Simulation summary

NaFe5O8 (F-43m, no. 216) by r²SCAN+U → formation enthalpy -1.66 eV atom⁻¹
KSnS2 (R-3m) by DFT (r2SCAN) → formation enthalpy -0.82 eV atom⁻¹
Ba2Ca2As2O (I4/mmm, no. 139) by r²SCAN+rVV10 → formation enthalpy -2.00 eV atom⁻¹
LuRu4B4 (P42/nmc, no. 137) by DFT-PBE → formation enthalpy -0.42 eV atom⁻¹
LiTi (Pm-3m), no spin by DFT-PBE → formation enthalpy 0.50 eV atom⁻¹
(As4S4)2(SBr2) (P1, no. 1) by r²SCAN+D4 → formation enthalpy -0.11 eV atom⁻¹
Ni2ZnSi (Fm-3m) by DFT (r2SCAN) → formation enthalpy -0.37 eV atom⁻¹
MnNiSi (P-62m, no. 189) by r²SCAN+rVV10 → formation enthalpy -0.54 eV atom⁻¹
Ag2NiCl4 (Cmmm, no. 65) by r²SCAN+U → formation enthalpy -0.79 eV atom⁻¹
Na2PtS2 (Cmc21, no. 36) by r²SCANh → formation enthalpy -1.07 eV atom⁻¹
neodymium manganite (Pnma, no. 62) by DFT (r2SCAN) → formation enthalpy -2.96 eV atom⁻¹
W2FeNiB2 (Pmn21, no. 31) by DFT (r2SCAN) → formation enthalpy -0.32 eV atom⁻¹